crystal; space group; system; functional; frequency below which heat is carried in 100 nm grains (50%) [cm-1]; frequency below which heat is carried in 100 nm grains (90%) [cm-1]
Fe₂(C₂O₄)(HPO₄)₂·2H₂O; P1̄, no. 2; for T = 300 K; r2SCAN+U+rVV10; 57; 225
Rh2O3; R-3c; at 300 K; r2SCAN; 142; 247
Cu2ZnGeTe2S2; C2; at 300 K; r2SCAN; 47; 88
BiMnWO6; Cc; at 300 K; r2SCAN+U; 54; 287